Within optB86b-vdW, HoYO$_{3}$ (space group R32) is found to have a density of 6.97 g/cc and an energy relative to competing phases of 44 meV per atom.
GdTi$_{3}$(BO$_{3}$)$_{4}$ (space group R32) was studied in r2SCAN meta-GGA, where its density equals 4.28 g/cc, its energy relative to competing phases equals 36 meV per atom and its crystal binding energy relative to isolated atoms equals 6.81 eV per atom.
YMgCo4 (space group F-43m) was studied in DFT (PBE), where its density equals 6.69 g/cc, its energy relative to competing phases equals -20 meV per atom, its crystal binding energy relative to isolated atoms equals 4.44 eV per atom and its D(E$_{F}$) equals 1.45 per eV per atom.
RbInTe$_{2}$ (space group I4/mcm) was studied in DFT (PBE), where its density equals 4.89 g/cc and its crystal binding energy relative to isolated atoms equals 2.69 eV per atom.
Within r2SCAN meta-GGA, CaC$_{2}$O$_{5}$ (space group Fdd2) is found to have a density of 2.66 g/cc, an energy relative to competing phases of 83 meV per atom and a crystal binding energy relative to isolated atoms of 5.89 eV per atom.
DyNiGe$_{3}$ (space group Cmmm) was studied in r2SCAN meta-GGA, where its density equals 8.22 g/cc, its energy relative to competing phases equals -12 meV per atom and its D(E$_{F}$) equals 0.25 per eV per atom.
Within DFT (PBE), Cs3Tl3Bi2 (space group Cmcm) is found to have a density of 5.70 g/cc, an energy relative to competing phases of -26 meV per atom and a crystal binding energy relative to isolated atoms of 1.94 eV per atom.
Within r2SCAN meta-GGA, LiCr2F6 (space group P42/mnm) is found to have a density of 3.69 g/cc, an energy relative to competing phases of 24 meV per atom and a crystal binding energy relative to isolated atoms of 4.53 eV per atom.
Within r2SCAN meta-GGA, Rb$_{2}$MgI$_{4}$ (space group I4/mmm) is found to have a density of 3.78 g/cc, an energy relative to competing phases of 36 meV per atom and a crystal binding energy relative to isolated atoms of 2.66 eV per atom.
Within r2SCAN meta-GGA, MgTiIrAl (space group F-43m) is found to have a density of 8.06 g/cc, an energy relative to competing phases of 6 meV per atom and a crystal binding energy relative to isolated atoms of 5.01 eV per atom.
LaPd3Pt2 (space group Imm2) was studied in r2SCAN meta-GGA, where its density equals 12.96 g/cc, its energy relative to competing phases equals 78 meV per atom, its crystal binding energy relative to isolated atoms equals 5.24 eV per atom and its D(E$_{F}$) equals 0.49 per eV per atom.
CsMn$_{2}$NS (space group I4mm) was studied in r2SCAN+rVV10, where its density equals 4.82 g/cc, its energy relative to competing phases equals 168 meV per atom and its crystal binding energy relative to isolated atoms equals 3.95 eV per atom.
Within r2SCAN meta-GGA, ScMnH$_{8}$ (space group P-42m) is found to have a density of 2.77 g/cc, a crystal binding energy relative to isolated atoms of 2.51 eV per atom and a D(E$_{F}$) of 0.103 per eV per atom.
Pd2InBi2 (space group P4/mmm) was studied in r2SCAN meta-GGA, where its density equals 10.52 g/cc, its energy relative to competing phases equals 37 meV per atom, its crystal binding energy relative to isolated atoms equals 3.35 eV per atom and its D(E$_{F}$) equals 0.29 per eV per atom.
Ca$_{2}$Ag$_{3}$Zn$_{14}$ (space group R-3m) was studied in r2SCAN meta-GGA, where its density equals 6.94 g/cc, its energy relative to competing phases equals 30 meV per atom, its crystal binding energy relative to isolated atoms equals 1.93 eV per atom and its D(E$_{F}$) equals 0.31 per eV per atom.
Within r2SCAN meta-GGA, Na3Li3Hg2 (space group Pn-3m) is found to have a density of 4.61 g/cc, an energy relative to competing phases of 48 meV per atom, a crystal binding energy relative to isolated atoms of 1.28 eV per atom and a D(E$_{F}$) of 0.45 per eV per atom.